First-principles data

Within DFT-r2SCAN, W on Si's site in 3C-SiC in F-43m (net spin 0 μB at charge +2 and 1 μB at charge +1) is found to have a configuration-coordinate difference ΔQ between the q = +2 and q = +1 equilibrium geometries of 0.56 amu^½ Å and a maximum atomic displacement between charge states +2 and +1 of 0.04 Å.
Within HISS, substitutional Cd on the Ga site neighboring substitutional Cd on the Ga site in GaN (net spin 2 μB at charge 0 and 1 μB at charge -1) is found to have a configuration-coordinate difference ΔQ between the q = 0 and q = -1 equilibrium geometries of 1.88 amu^½ Å and a maximum atomic displacement between charge states 0 and -1 of 0.11 Å.
Within DFT-HSE06, substitutional Pd on the Zr site in monoclinic ZrO<sub>2</sub> in P2<sub>1</sub>/c, No. 14 (net spin 1 μB at charge -3 and 0 μB at charge -4) (remark: it has rearranged away from the named sites) is found to have a configuration-coordinate difference ΔQ between the q = -3 and q = -4 equilibrium geometries of 12.85 amu^½ Å and a maximum atomic displacement between charge states -3 and -4 of 1.13 Å.
Within DFT-HSE06, W on Ti's site in rutile TiO2 in P42/mnm (net spin 1 μB at charge +1 and 2 μB at charge 0) (remark: depends on the cell's size) is found to have a configuration-coordinate difference ΔQ between the q = +1 and q = 0 equilibrium geometries of 1.89 amu^½ Å and a maximum atomic displacement between charge states +1 and 0 of 0.10 Å.
Within HISS, Sb on Hf's site in HfSiO4 in I41/amd (net spin 1 μB at charge 0 and 0 μB at charge -1) (remark: one charge is never the lowest (negative U)) is found to have a configuration-coordinate difference ΔQ between the q = 0 and q = -1 equilibrium geometries of 1.84 amu^½ Å and a maximum atomic displacement between charge states 0 and -1 of 0.11 Å.
Within DFT-HSE06, the Ge vacancy in rutile GeO<sub>2</sub> (net spin 1 μB at charge -1 and 2 μB at charge -2, in a metastable form at charge -1) (remark: may be a broken-symmetry spin state) is found to have a configuration-coordinate difference ΔQ between the q = -1 and q = -2 equilibrium geometries of 2.13 amu^½ Å and a maximum atomic displacement between charge states -1 and -2 of 0.16 Å.
Within HISS, the In vacancy neighboring substitutional Mg on the In site in bixbyite In<sub>2</sub>O<sub>3</sub> in Ia-3, No. 206 (on the In site with 6 O neighbours at a mean 2.18 Å and the In site with 6 O neighbours at a mean 2.19 Å, net spin 3 μB at charge +1 and 2 μB at charge 0) (remark: the same atoms are lower as another defect) is found to have a configuration-coordinate difference ΔQ between the q = +1 and q = 0 equilibrium geometries of 3.16 amu^½ Å and a maximum atomic displacement between charge states +1 and 0 of 0.18 Å.
Within DFT-HSE06, carbon interstitial near the interface of nitrided SiO<sub>2</sub> on polar 4H-SiC surfaces (2.2 Å into the amorphous SiO2 from interface 2, the C face, (000-1), of 4H-SiC against nitrided SiO2, bonded to 1 O + 1 Si at charge +2, bonded to 1 O + 2 Si at charge -2) (remark: one site in one model; one charge is only metastable; includes a wider rearrangement of the stack; its rebonding leaves an atom further out short of a bond; the defect moves or rebonds away from this site; not converged with the cell's size; this method missed its lab check; includes rebonding) is found to have a configuration-coordinate difference ΔQ between the 0 and -2 charge states of 9.7 amu^½ Å.
Within HISS, substitutional Bi on the La site in A-type La<sub>2</sub>O<sub>3</sub> (net spin 1 μB at charge +1 and 0 μB at charge 0) (remark: one charge is never the lowest (negative U)) is found to have a configuration-coordinate difference ΔQ between the q = +1 and q = 0 equilibrium geometries of 2.50 amu^½ Å and a maximum atomic displacement between charge states +1 and 0 of 0.13 Å.
A H interstitial defect in GaP (net spin 0 μB at charge +1 and 1 μB at charge 0, in a metastable form at charge +1) was studied in DFT-r2SCAN (remark: one charge is never the lowest (negative U)), where its configuration-coordinate difference ΔQ between the q = +1 and q = 0 equilibrium geometries equals 3.25 amu^½ Å and its maximum atomic displacement between charge states +1 and 0 equals 0.36 Å.
N replacing O near the interface of an amorphous HfO<sub>2</sub> layer on amorphous InGa<sub>3</sub>Zn<sub>2</sub>O<sub>8</sub> (1.5 Å into the amorphous InGa3Zn2O8 from interface 1, at a site bonded to 2 Ga + 1 Hf) was studied in DFT-HSE06 (remark: one site in one model; a metastable level; the glass itself may hold the carrier; includes a wider rearrangement of the stack; not converged with the cell's size; an unsure charge correction; this method missed its lab check; includes rebonding), where its configuration-coordinate difference ΔQ between the +2 and +1 charge states equals 49.4 amu^½ Å.
Substitutional P on the Si site neighboring substitutional C on the O site in alpha-quartz SiO<sub>2</sub> in P3<sub>2</sub>21, No. 154 (net spin 0 μB at charge +3 and 1 μB at charge +2) was studied in DFT-r2SCAN (remark: one charge is never the lowest (negative U); the pair isn't bound at some charges; an unsure charge correction), where its configuration-coordinate difference ΔQ between the q = +3 and q = +2 equilibrium geometries equals 9.01 amu^½ Å and its maximum atomic displacement between charge states +3 and +2 equals 0.81 Å.
Within DFT-HSE06, P on Si's site near the interface of SiO2 on Si0.75Ge0.25(001) strained to Si (1.1 Å into the amorphous SiO2 from interface 1, at a site bonded to 4 O) (remark: one site in one model; one charge is only metastable; this method missed its lab check; includes rebonding) is found to have a configuration-coordinate difference ΔQ between the +1 and -1 charge states of 13.3 amu^½ Å.
Within HSE06+D3(BJ), S at the O site near the interface of a-HfO<sub>2</sub> on ML MoS<sub>2</sub> (1.4 Å into the amorphous HfO2 from interface 2, at a site bonded to 4 Hf) (remark: one site in one model; a metastable level; includes a wider rearrangement of the stack; not converged with the cell's size; this method missed its lab check; includes rebonding) is found to have a configuration-coordinate difference ΔQ between the +2 and +1 charge states of 16.6 amu^½ Å.
Sn on C's site next to interstitial H in C in Fd-3m (net spin 1 μB at charge 0 and 0 μB at charge -1) was studied in DFT-HSE06 (remark: the pair isn't bound at some charges), where its configuration-coordinate difference ΔQ between the q = 0 and q = -1 equilibrium geometries equals 0.90 amu^½ Å and its maximum atomic displacement between charge states 0 and -1 equals 0.20 Å.
Within DFT-HSE06, N on O's site in HfZrO4 in Pc (on the O site with 2 Hf + 2 Zr neighbours at a mean 2.19 Å, net spin 1 μB at charge +4 and 0 μB at charge +3) (remark: it has rearranged away from the named sites; one charge is never the lowest (negative U)) is found to have a configuration-coordinate difference ΔQ between the q = +4 and q = +3 equilibrium geometries of 3.08 amu^½ Å and a maximum atomic displacement between charge states +4 and +3 of 0.17 Å.
Within DD-r2SCAN, substitutional Na on the Ga site in beta-Ga<sub>2</sub>O<sub>3</sub> in C2/m, No. 12 (on the Ga site with 6 O neighbours at a mean 2.00 Å, net spin 1 μB at charge -1 and 0 μB at charge -2) is found to have a configuration-coordinate difference ΔQ between the q = -1 and q = -2 equilibrium geometries of 2.78 amu^½ Å and a maximum atomic displacement between charge states -1 and -2 of 0.21 Å.
Within DFT-HSE06, interstitial O near the interfaces of the Si(110)/SiO<sub>2</sub>/HfO<sub>2</sub> stack (4.0 Å into the amorphous HfO2 from interface 3, the second interface of SiO2 with HfO2, bonded to 2 Hf + 1 O at charge 0, bonded to 3 Hf at charge -2) (remark: one site in one model; one charge is only metastable; the defect moves or rebonds away from this site; its depth differs with its charge; this method missed its lab check; includes rebonding) is found to have a configuration-coordinate difference ΔQ between the 0 and -2 charge states of 18.9 amu^½ Å.
interstitial H near the interfaces of the Si(001)/SiO<sub>2</sub>/ZrO<sub>2</sub> stack (1.0 Å into the amorphous ZrO2 from interface 3, the second interface of SiO2 with ZrO2, bonded to 1 O at charge +1, bonded to 2 Zr at charge -1) was studied in DFT-HSE06 (remark: one site in one model; not converged with the cell's size; its depth differs with its charge; this method missed its lab check; includes rebonding), where its configuration-coordinate difference ΔQ between the +1 and -1 charge states equals 10.3 amu^½ Å.
Within HISS, a substitutional Zn impurity neighboring a substitutional In impurity in Si (net spin 1 μB at charge 0 and 0 μB at charge -1) is found to have a configuration-coordinate difference ΔQ between the q = 0 and q = -1 equilibrium geometries of 1.18 amu^½ Å and a maximum atomic displacement between charge states 0 and -1 of 0.07 Å.
Substitutional Ir on the Si site in zinc blende Si<sub>0.5</sub>Ge<sub>0.5</sub> (an ordered alloy, net spin 1 μB at charge 0 and 0 μB at charge -1) was studied in HISS (remark: the same atoms are lower as another defect; the spin is unsure), where its configuration-coordinate difference ΔQ between the q = 0 and q = -1 equilibrium geometries equals 3.25 amu^½ Å and its maximum atomic displacement between charge states 0 and -1 equals 0.15 Å.
Substitutional Si on the Ga site neighboring substitutional N on the O site in InGaZnO<sub>4</sub> in P2/m, No. 10 (with its cations ordered, on the O site with 2 Ga + 2 Zn neighbours at a mean 2.03 Å, net spin 0 μB at charge +2 and 1 μB at charge +1, in a metastable form at charge +2) was studied in DFT-HSE06, where its configuration-coordinate difference ΔQ between the q = +2 and q = +1 equilibrium geometries equals 6.04 amu^½ Å and its maximum atomic displacement between charge states +2 and +1 equals 0.65 Å.
Within DFT-HSE06, N replacing O near the interface of an amorphous Al<sub>2</sub>O<sub>3</sub> layer on amorphous In<sub>3</sub>GaZn<sub>2</sub>O<sub>8</sub> (6.9 Å into the amorphous In3GaZn2O8 from interface 1, at a site bonded to 1 Ga + 1 In + 2 Zn) (remark: one site in one model; a metastable level; the glass itself may hold the carrier; includes a wider rearrangement of the stack; not converged with the cell's size; its depth differs with its charge; this method missed its lab check; includes rebonding) is found to have a configuration-coordinate difference ΔQ between the +5 and +4 charge states of 22.8 amu^½ Å.
Within DD-r2SCAN, a H interstitial defect neighboring substitutional Ba on the Hf site in m-HfO<sub>2</sub> (net spin 1 μB at charge 0 and 0 μB at charge -1, in a metastable form at charge -1) (remark: one charge is never the lowest (negative U)) is found to have a configuration-coordinate difference ΔQ between the q = 0 and q = -1 equilibrium geometries of 5.23 amu^½ Å and a maximum atomic displacement between charge states 0 and -1 of 0.33 Å.